Sr2RuPt3Ge4 (P-4m2) | hybrid DFT (HSE06) | density of states within about 0.4 eV of the Fermi level: 0.322 states/eV per atom
MnAu5Cu2 (Pbam), neutral manganese vacancy defect, 32-atom cell | DFT (PBEsol) | density of states within about 0.4 eV of the Fermi level: 0.349 states/eV per atom | spin polarisation near the Fermi level: -17.69 % | net spin moment of the cell: 12.55 μB | largest spin moment on one atom: 3.947 μB
Pt5Ag3 (C2/m), copper at the silver position (site 1 of 2), 1 in 9 | TASK | density of states within about 0.4 eV of the Fermi level: 0.812 states/eV per atom
KNa2NiO2 (I4/mmm), neutral sodium vacancy defect, 30-atom cell | hybrid DFT (HSE06) | density of states within about 0.4 eV of the Fermi level: 0.033 states/eV per atom | spin polarisation near the Fermi level: -99.28 % | net spin moment of the cell: 6 μB | largest spin moment on one atom: 1.457 μB
Mg8Ag2In (Imm2), tin at the indium position, 1 in 4 | DFT (PBEsol) | density of states within about 0.4 eV of the Fermi level: 0.334 states/eV per atom
Ba2AuCu (Pmc21), Pd substituting for Au, 1 in 8 | optB88-vdW | density of states within about 0.4 eV of the Fermi level: 0.641 states/eV per atom
Cu2Al3 (P-3m1), Ag substituting for Al (11-fold site), 1 in 18 | DFT (PBEsol) | density of states within about 0.4 eV of the Fermi level: 0.255 states/eV per atom
WCo4NiSi9 (R3m), neutral silicon vacancy defect (site 5 of 9), 45-atom cell | AM05 | density of states within about 0.4 eV of the Fermi level: 0.320 states/eV per atom
W3MoGe2Si6 (C2/m), neutral tungsten-on-germanium antisite defect, 36-atom cell | DFT (PBEsol) | density of states within about 0.4 eV of the Fermi level: 0.262 states/eV per atom
Ca2PtAu (Amm2), neutral platinum-on-gold antisite defect, 24-atom cell | HISS | density of states within about 0.4 eV of the Fermi level: 0.293 states/eV per atom
HfZr2Ga2 (P4/mbm) | DFT (PBEsol) | density of states within about 0.4 eV of the Fermi level: 1.015 states/eV per atom
LaWN2 (C2/m) | rev-vdW-DF2 | density of states within about 0.4 eV of the Fermi level: 0.328 states/eV per atom
YNi3AlB (P6/mmm), neutral nickel-on-boron antisite defect, 36-atom cell | HSE03 | density of states within about 0.4 eV of the Fermi level: 0.425 states/eV per atom
Ti3SiO (Cmcm), As substituting for Si, 1 in 6 | DFT (r2SCAN) | density of states within about 0.4 eV of the Fermi level: 0.481 states/eV per atom
PdPt2NiGe2 (P3m1), copper at the platinum position (next to 4 Ge, 3 Pd and 3 Pt), 1 in 12 | HISS | density of states within about 0.4 eV of the Fermi level: 0.229 states/eV per atom
HfCu8In3 (Cm) | hybrid DFT (HSE06) | density of states within about 0.4 eV of the Fermi level: 0.212 states/eV per atom